At the r2SCAN+rVV10 level, C32H16CuF12N8Sb2 (space group P-1) shows a nearest neighbours (C–H) of 1.08 Å, a nearest neighbours (C–N) of 1.32 Å, a nearest neighbours (C–C) of 1.38 Å, a nearest neighbours (Sb–F) of 1.88 Å and a nearest neighbours (Cu–N) of 1.93 Å.
According to r²SCAN, Lu2Au (space group Pnma) has a nearest neighbours (Lu–Au) of 2.81 Å.
At the r²SCAN level, Y2Ta3Si4 (space group P21/c) shows a nearest neighbours (Si–Si) of 2.47 Å, a nearest neighbours (Ta–Si) of 2.57 Å and a nearest neighbours (Y–Si) of 2.82 Å.
At the r²SCAN level, Ca2CoGa3 (space group P63/mmc) shows a nearest neighbours (Co–Ga) of 2.60 Å and a nearest neighbours (Ca–Ga) of 3.07 Å.
At the r2SCAN+rVV10 level, Ba7ZnBi2O2 (space group I4/mmm) shows a nearest neighbours (Ba–O) of 2.69 Å, a nearest neighbours (Ba–Bi) of 3.55 Å and a nearest neighbours (Ba–Zn) of 3.80 Å.
At the r2SCAN+rVV10 level, C9H6CrO3 (space group P21/m) shows a nearest neighbours (H–C) of 1.08 Å, a nearest neighbours (C–O) of 1.16 Å and a nearest neighbours (Cr–C) of 1.81 Å.
At the r²SCAN level, CoIr5 (space group C2/m) shows a nearest neighbours (Ir–Ir) of 2.66 Å and a nearest neighbours (Co–Ir) of 2.67 Å.
According to r2SCAN+rVV10, C13H16ClN3O2S (space group P-1) has a nearest neighbours (C–S) of 1.70 Å and a nearest neighbours (C–Cl) of 1.74 Å.
At the r²SCAN level, MnNi4 (space group I4/m) shows a nearest neighbours (Ni–Ni) of 2.44 Å and a nearest neighbours (Mn–Ni) of 2.50 Å.
According to r2SCAN+U, BaCeI2Br2 (space group C2/c) has a nearest neighbours (Ce–Br) of 3.17 Å, a nearest neighbours (Ba–Br) of 3.29 Å and a nearest neighbours (Ce–I) of 3.38 Å.
According to r²SCAN, KNa2Pu2O7 (space group Cmcm) has a nearest neighbours (Pu–O) of 1.91 Å, a nearest neighbours (Na–O) of 2.24 Å and a nearest neighbours (K–O) of 2.99 Å.
According to r²SCAN, CuRhIrS4 (space group Imma) has a nearest neighbours (Cu–S) of 2.28 Å, a nearest neighbours (Ir–S) of 2.36 Å and a nearest neighbours (Rh–S) of 2.37 Å.